[BEEF-vdW] CoCuSn₆(101̄0) slab in R3̄, 7.0 Å thick film: work function = 4.3 eV
[DFT-r2SCAN] Ag₄CaPd₂ in I4/mmm, Agᵢ⁰, 28-atom simulation cell: density of states within about 0.4 eV of the Fermi level = 0.325 states/eV per atom
[vdW-DF2] GeRhZr(010) slab in Pnma, 8.0 Å thick film (remark: doubtful: it includes the strain energy of another functional's geometry): surface energy = 1.5 J/m²
[DFT-r2SCAN] GeIn₂NiO₆ in R3, Fe(Ge), substituted fraction x = 1/4: substitution energy = 1.5 eV